## MgO$_2$Pb (space group Pnma, no. 62), at 8 GPa
r²SCAN results
lattice constant a: 5.748 angstrom
b: 3.686 angstrom
c-axis length: 10.10 angstrom
mass per unit volume: 8.180 g/cm³
mean NN distance: 2.039 angstrom
⟨d⟩ from the Mg site to its 5 NNs: 2.015 angstrom